ZnWN2 [P6_3/mmc] by r2SCAN + SOC (remark: The undoped crystal's own electrons and holes change the coefficient by 10 μV/K or more up to 10¹⁸ per cm³ at 600 K and up to 10¹⁹ at 900 K, and the second set's often at heavier doping and lower temperature too. Those values, of which some even have their sign reversed, hang on the gap, and on giving electrons and holes the same relaxation time. r2SCAN usually makes a gap too narrow. HSE06 gives these bands a gap of 0.95 eV) → intrinsic Saa(300 K) -126 μV K⁻¹
P-421c Pd4Se(100) on P-4m2 AlGaAs2(100) [zincblende (110)] by r2SCAN+rVV10 (remark: this method failed a lab check: work of separation) → work of separation (WoS) 2.25 J/m2
Ag2BiSbSe4 [Imma], selenium vacancy (V(Se)), Wyckoff site 8h, x = 0, y = 0.0, z = 0.25 by hybrid DFT (HSE06) (remark: further charges may be stable) → (2+/0) transition level above the valence band 0.23 eV, (2+/0) transition level below the conduction band 0.43 eV, (0/2-) transition level above the valence band 0.58 eV, (0/2-) transition level below the conduction band 0.08 eV
tellurantimony (Sb2Te3), positive charge carriers (holes) by HSE06 + SOC → S (300 K, doping 1e+19 cm⁻³) 175 μV K⁻¹
Ba2IrPd3Sb4 [P-4m2] by DFT (r2SCAN) → magnitude of the Ir quadrupole coupling constant 44.1 MHz, highest zero-field quadrupole resonance frequency of the Ir nuclei 22.1 MHz
Ba2MgSi2O7 [P-421m], holes by r2SCAN + SOC (remark: The holes are so heavy that they may hop rather than move in bands, which the calculation assumes) → peak relaxation-time-normalized power factor at 600 K 11 ×10¹⁰ W/(m K² s), peak relaxation-time-normalized power factor at 900 K 11 ×10¹⁰ W/(m K² s)
Sr2CaBN3 [P4/mmm] by r2SCAN + SOC → σ/τ at zero doping and T = 600 K 4.7e-05 ×10¹⁸ per Ω m s
MnAl2Se3S [P1] by DFT (r2SCAN) → square root of the per-axis mean-square displacement (MSD) of Mn at 298 K 0.118 Å, square root of the per-axis mean-square displacement (MSD) of Al at 298 K 0.103 Å, square root of the per-axis mean-square displacement (MSD) of Se at 298 K 0.106 Å, square root of the per-axis mean-square displacement (MSD) of S at 298 K 0.107 Å
tetragonal Ba2OTe(001)/rhombohedral GeSb2Te4(0001) by r2SCAN+rVV10 with HSE06 band edges (remark: this method missed its lab check) → band offset VBM(Ba2OTe) − VBM(GeSb2Te4) -0.44 eV, band offset CBM(Ba2OTe) − CBM(GeSb2Te4) 1.85 eV
SrFeO2Br [C2/m] by r2SCAN + SOC → magnetocrystalline anisotropy K 0.12 MJ/m³, magnetic anisotropy energy (MAE) 0.071 meV per magnetic atom
ZrIrAs [Imm2], 193Ir Mössbauer resonance by DFT (r2SCAN) → electric quadrupole splitting at the iridium nucleus 1.63 mm/s, iridium electric field gradient (Vzz) 10.5 ×10²¹ V/m², electric field gradient asymmetry η at the iridium nucleus 0.27
ordered Sr0.8Ca0.2 [C2/m] by DFT (r2SCAN) → DOS at the Fermi level 0.41 per eV per atom, bare Sommerfeld coefficient 0.97 mJ/(mol K²)
NdAuSn [P6_3/mmc] by DFT (r2SCAN) → gold electric field gradient (Vzz) 31.3 ×10²¹ V/m², electric field gradient asymmetry η at the gold nucleus 0.00, magnitude of the Au quadrupole coupling constant 413 MHz, highest zero-field quadrupole resonance frequency of the Au nuclei 207 MHz
BiTeO4 [Cc], n-type carriers by HSE06 + SOC → maximum PF/τ at 300 K with a Seebeck coefficient of at least 100 μV/K in magnitude 12 ×10¹⁰ W/(m K² s)
CrZn4 [I4/m] by r2SCAN + SOC → magnetocrystalline anisotropy K 0.076 MJ/m³, magnetic anisotropy energy (MAE) 0.034 meV per magnetic atom
GaCrAsO6 [P42nm] by r2SCAN + SOC → orbital magnetic moment of chromium with spins along the a axis -0.029 Bohr magnetons
rhombohedral LaAlO3 [R-3c], vacancy-hydrogen pair (V(Al)–H(i)) by hybrid DFT (HSE06) (remark: a level of v_Al–H_i may be missing) → metastable (1-/2-) double acceptor level above the valence band 0.86 eV, metastable (1-/2-) double acceptor level below the conduction band 4.60 eV
LaCo2Ru [R-3m] by r2SCAN + SOC → magnetocrystalline anisotropy K 0.49 MJ/m³, magnetic anisotropy energy (MAE) 0.12 meV per magnetic atom
ScMn6Sn2Ge4 [P6/mmm] by r2SCAN + SOC → magnetocrystalline anisotropy K -0.83 MJ/m³, magnetic anisotropy energy (MAE) -0.17 meV per magnetic atom
Ca3Ga5 [Cmcm], positive charge carriers (holes) by r2SCAN + SOC (remark: The undoped crystal's own electrons and holes change the coefficient by 10 μV/K or more up to 10²¹ per cm³ at 300 K, up to 10²¹ at 600 K and up to 10²¹ at 900 K, and the second set's often at heavier doping and lower temperature too. Those values hang on the overlap, and on giving electrons and holes the same relaxation time. r2SCAN can close a real gap. HSE06 gives these bands no gap) → S (300 K, doping 1e+20 cm⁻³) 4 μV K⁻¹
Sr2Au6AlSi [R-3m] by DFT (r2SCAN) → gold electric field gradient (Vzz) -20.7 ×10²¹ V/m², electric field gradient asymmetry η at the gold nucleus 0.41
VRhPt6 [P4/mmm] by r2SCAN + SOC → m_orb(Rh) for M ∥ c 0.046 Bohr magnetons, m_orb(V) for M ∥ [110] 0.086 Bohr magnetons, m_orb(Rh) for M ∥ [110] 0.070 Bohr magnetons
La2O2(SO4) [C2/c], calcium at the lanthanum position (Ca(La)), under the most favorable growth conditions for the defect by r2SCAN with HSE06 band edges (remark: further charges may be stable) → formation energy at the VBM for charge state +2 -0.66 eV, formation energy at the VBM for charge state +1 0.37 eV
Li2GeO3 [Cmc2_1], chlorine at the oxygen position (Cl(O)), 8b site (0.15, 0.18, 0.4), under growth conditions most favorable to the defect by r2SCAN with HSE06 band edges → formation energy (EF = Eg/2) 1.02 eV
BaAuScTe3 [C2/m] by r2SCAN+rVV10 → gold electric field gradient (Vzz) 7.95 ×10²¹ V/m², electric field gradient asymmetry η at the gold nucleus 0.50
trigonal BaSi2 [P-3m1], positive charge carriers (holes) by HSE06 + SOC → peak relaxation-time-normalized power factor at 300 K 0.0016 ×10¹⁰ W/(m K² s)
CaAl2Si2-type BaCd2As2 [P-3m1], n-type carriers by HSE06 + SOC → peak relaxation-time-normalized power factor at 300 K 5.9 ×10¹⁰ W/(m K² s), peak relaxation-time-normalized power factor at 600 K 18 ×10¹⁰ W/(m K² s), peak relaxation-time-normalized power factor at 900 K 44 ×10¹⁰ W/(m K² s)
Sc4MnPt5 [P4/mmm] by r2SCAN + SOC → m_orb(Mn) for M ∥ c 0.008 Bohr magnetons, orbital magnetic moment of manganese with spins along the a axis 0.013 Bohr magnetons
LaNb7O12 [P2_1/c], chlorine at the oxygen position (Cl(O)), lattice site 2a (0 0 0), growth environment most favourable for its incorporation by r2SCAN with HSE06 band edges (remark: further charges may be stable) → formation energy at the VBM for charge state +1 0.58 eV
KCo2S2 [I4/mmm] by r2SCAN + SOC → m_orb(Co) for M ∥ c 0.080 Bohr magnetons, m_orb(S) for M ∥ c 0.002 Bohr magnetons, orbital magnetic moment of sulfur with spins along the a axis 0.002 Bohr magnetons
Ti4FeCo [P4/mmm] by r2SCAN + SOC → m_orb(Fe) for M ∥ c 0.023 Bohr magnetons, orbital magnetic moment of iron with spins along the a axis 0.022 Bohr magnetons
PdPt2F9 [C2] by DFT (r2SCAN) → valence band effective density of states Nv at 300 K 7.3e+20 cm^-3, separation of the valence-band edges of the two spin channels 0.68 eV